Calculated properties

Task: estimate the r²SCAN result for NaCl-type ZrAs.
Answer: colour parameter L* 68, redness (a*) -3, CIE 1976 b* coordinate -3 and C*ab 4